Simulation summary

Ti3SnO (titanium tin oxide) (#63) / DFT-r2SCAN / lightness (L*) 77 / a* 1 / b* 2 / CIELAB chroma 2
V2CoPtH (vanadium cobalt platinum hydride) (#123) / DFT-r2SCAN / lightness (L*) 83 / a* -1 / b* 0.00 / CIELAB chroma 1
Sc5Pt9Si7 (P-6) / DFT-r2SCAN / lightness (L*) 77 / a* 0.00 / b* 2 / CIELAB chroma 2
BaScAs (barium scandium arsenide) (#129) / r2SCAN+rVV10 / lightness (L*) 58 / a* -1 / b* 2 / CIELAB chroma 2
Cu-Ag-Zn-Al compound CuAgZnAl (#99) / DFT-r2SCAN / lightness (L*) 85 / a* 0.00 / b* -2 / CIELAB chroma 2
Ca-Ag-Zn compound Ca3AgZn8 (#160) / DFT-r2SCAN / lightness (L*) 86 / a* 1 / b* -1 / CIELAB chroma 1
Zr3PtC (zirconium platinum carbide) (#74) / DFT-r2SCAN / lightness (L*) 73 / a* 0.00 / b* 4 / CIELAB chroma 4
Sc-Hf-Ir compound ScHf5Ir6 (#71) / DFT-r2SCAN / lightness (L*) 77 / a* 2 / b* 6 / CIELAB chroma 6
Mo-Zn compound MoZn (#139) / DFT-r2SCAN / lightness (L*) 79 / a* -2 / b* 2 / CIELAB chroma 2
Ba-Sc-Al compound BaSc4Al5 (#123) / DFT-r2SCAN / lightness (L*) 81 / a* 0.00 / b* 2 / CIELAB chroma 2
La2Ru3RhSi4 (lanthanum ruthenium rhodium silicide) (#115) / DFT-r2SCAN / lightness (L*) 74 / a* -3 / b* 6 / CIELAB chroma 7
Y-Ag compound Y6Ag5 (#71) / DFT-r2SCAN / lightness (L*) 74 / a* 3 / b* 13 / CIELAB chroma 13